Calculated properties

| Crystal | Space group | Case | Functional | Remark | Result |
|---|---|---|---|---|---|
| tetragonal barium tungstate | - | Gd atom occupying a Ba lattice site, 12.5% Gd | DFT-PBEsol | doubtful | M_tot per cell 7.333 μB; maximum site-projected spin moment 6.713 μB |
| InScN2 | Pmc21 | neutral Sc vacancy, 32-atom cell | DFT-r2SCAN | - | M_tot per cell 3 μB |